DFT results

When SrCuPtGe2 (space group I-4m2) is calculated with optB88-vdW (remark: doubtful: it includes the strain energy of another functional's geometry), the ΔEf is -0.6 eV per atom. We ran HSE06 on monoclinic CdHgMg2Te6Zn2 (space group P2) and found that its ΔEf is -0.6 eV per atom.